With r²SCAN on HSE06 geometries, we obtain for Na on Mg's site next to Na on Mg's site in MgO in Fm-3m (charge 0, spin 1, about D2h symmetry, nucleus: Na with 6 O at 2.20 to 2.30 Å, part of the defect, 2.3 Å from the atom with the most spin, mean of 2 alike) (remark: HSE06, which gave the structure, may spread the hole too far; the isotropic part lacks core polarization) a ²³Na isotropic hyperfine coupling constant of -6.51 MHz and a b(²³Na) [A∥ = a + 2b] of -1.04 MHz.